PBEsol run on Ir (#225), substitutional Sb on the Ir site at the 1/2⟨110⟩ 60° dislocation, 1/2⟨110⟩(111) slip system, dislocation line along ⟨110⟩, one defect every 8.1 Å along the dislocation finished: shortest bond length of Sb at the dislocation core = 2.65 Å, Löwdin Q(Sb), core site = 0.11 e, distance from the dislocation core center to the most stable site = 4.3 Å, excess Voronoi cell volume at its preferred segregation site in the solute-free core = 8.2 %
r2SCAN run on interstitial Sb in amorphous SiO2, net charge 0, mean of per-cell minimum-energy sites (remark: this method missed its lab check; a learned potential made the glass) finished: NN distance around Sb = 2.81 Å
PBEsol run on W (#229), substitutional Sb (W site) at the mixed-character 1/2⟨111⟩ dislocation with 71° between line and Burgers vector, 1/2⟨111⟩(110) slip system, dislocation line along ⟨111⟩, one defect every 8.2 Å along the dislocation finished: d_NN(Sb) in the bulk = 2.78 Å, Lowdin charge of Sb, bulk = 0.13 e
PBEsol run on Cu (Fm-3m), Sb on Cu's site at the 1/2⟨110⟩ 60° dislocation, Burgers vector 1/2⟨110⟩, line along ⟨110⟩, glide plane (111), one defect per 7.6 Å of line finished: shortest bond length of Sb at the dislocation core = 2.56 Å, Löwdin Q(Sb), core site = -0.73 e, distance from the dislocation core center to the most stable site = 3.5 Å, excess Voronoi cell volume at its preferred segregation site in the solute-free core = 5.9 %
r2SCAN run on interstitial Sb in a-SiCN:H with 39 at.% H, net charge +3, mean of per-cell minimum-energy sites (remark: this method missed its lab check; the glass is a bond-switching model) finished: NN distance around Sb = 2.15 Å